{"formula": "LiNa₃P₂O₇", "sg": "C222₁, orthorhombic", "case": "(001) surface, outermost layer a half layer of Na, subsurface O", "xc": "r2SCAN", "surface formation energy [J/m2]": 0.49}
{"formula": "Cs₄B₉S₉", "sg": "P-1, triclinic", "case": "(100) surface, outermost layer Cs₃S, subsurface S", "xc": "r2SCAN", "surface formation energy [J/m2]": 0.11}
{"formula": "HfY₃N₄", "sg": "Cmmm, orthorhombic", "case": "(110) surface, outermost layer a half layer of Y, subsurface 2 N", "xc": "r2SCAN", "surface formation energy [J/m2]": 2.25}
{"formula": "BaNd2PtO5", "sg": "P4/mbm", "case": "(101) surface, ending in Nd over 2 O", "xc": "r2SCAN", "surface formation energy [J/m2]": 1.31}
{"formula": "Ga₂Au₂AgMgY₃", "sg": "Amm2, orthorhombic", "case": "(010) surface, outermost layer a half layer of YMgAg, subsurface Ga", "xc": "r2SCAN", "surface formation energy [J/m2]": 1.27}
{"formula": "Sn₂AgYS₄", "sg": "P2/m, monoclinic", "case": "(100) surface, outermost layer a half layer of YSn, subsurface 2 S", "xc": "r2SCAN", "surface formation energy [J/m2]": 0.26}
{"formula": "AuEuAs", "sg": "P6₃/mmc, hexagonal", "case": "(10-12) surface, outermost layer AuAs, subsurface 2 Eu", "xc": "r2SCAN", "surface formation energy [J/m2]": 0.73}
{"formula": "Sr₂SiO₄", "sg": "Fddd, orthorhombic", "case": "(001) surface, outermost layer 2 O, subsurface Sr₂Si", "xc": "r2SCAN", "surface formation energy [J/m2]": 0.81}